{"formula": "O hop at Si(001)/SiO2 (interface model A, path Si⁰-Si²⁺-O, entry #12, Si-Si = 2.33 Å, Si-O-Si = 138°)", "xc": "r²SCAN (VASP, relaxed, mesh: 1, repeats: 2x2x1)", "defect formation energy relative to the atom in c-Si [eV]": -0.51}
{"formula": "C_i in the film of the a-Ti0.50(Si,Ge)0.50/Si0.5Ge0.5 contact stack (site 3, neighbors Ti ×1 and Ge ×2, sample #4)", "xc": "r²SCAN (VASP, relaxed)", "segregation energy with respect to a bulk site [eV]": -1.22, "ΔSBH for electrons [eV]": -0.028, "excess volume introduced by the dopant [Å3]": 0.934}